First-principles data

DFT-PBE run on Sc2GaAl3N6 in C2/m, C2/m order with 43% unlike pairs finished: E − E(C2/m order, 57% unlike pairs) = -26.44 meV/atom